First-principles data

A two-dimensional structure of SnTeS₄ (P2/m) (2-layer) was studied in DFT (LDA), where its ionization potential (IP) equals 6.04 eV.
A (10-10) slab of HfNiAl (P-62m) (slab thickness = 17.7 Å) was studied in PET-OMat-S (machine-learned potential), where its surface energy γ equals 2.09 J/m2.
Within DFT (LDA), a (110) slab of ScTiCo₂ (P4/mmm) (slab thickness = 8.4 Å) is found to have a calculated VBM–CBM gap of 0.00 eV.
A (11-20) slab of CrRh₃ (P-6m2) (slab thickness = 8.0 Å) was studied in r2SCAN+rVV10, where its workfunction equals 4.53 eV.
Within DFT-PBEsol, a neutral Au self-interstitial (Auᵢ) in BaAuAgGe₂ (I-4m2) (relative to the pure elements, supercell of 25 atoms) is found to have a formation enthalpy of 1.72 eV.
Within r2SCAN+rVV10, a neutral C-site vacancy (V_{C}) (site 3 of 3) in Zr₈C₃N₅ (Cm) (simulation box of 48 atoms) is found to have an average DOS within approximately ±0.4 eV of the Fermi level of 0.260 states/eV per atom.
Within DFT-PBEsol, Ce2Br5 (P21/m) is found to have a minimum interatomic distance of 2.950 Å.
A (100) slab of RuPS (P2₁/c) (slab thickness = 16.0 Å) was studied in hybrid DFT (HSE06), where its calculated VBM–CBM gap equals 0.99 eV.
A (110) slab of Ta₂MnRu (P4/mmm) (slab thickness = 4.3 Å) was studied in LDA (VWN), where its average DOS within approximately ±0.2 eV of the Fermi level equals 0.940 states/eV per atom and its maximum local spin moment equals 0.000 Bohr magnetons.
Within PBEsol+SOC, Ba₂MgAu₆Al (R-3m) is found to have an average DOS within approximately ±0.4 eV of the Fermi level of 0.413 states/eV per atom.
Within hybrid DFT (HSE06), GdPt₂Si₂ (P4/nmm) is found to have an average DOS within approximately ±0.4 eV of the Fermi level of 0.365 states/eV per atom, a degree of spin polarisation around E_F of -1.19 % and a maximum local spin moment of 7.130 Bohr magnetons.
B at the C position (B_{C}) (next to 6 Ti) in Ti₃TaC₂As₂ (P3m1) (1 of 8 replaced) was studied in OFR2 (remark: doubtful: it includes the strain energy of another functional's geometry), where its substitution energy equals 0.96 eV.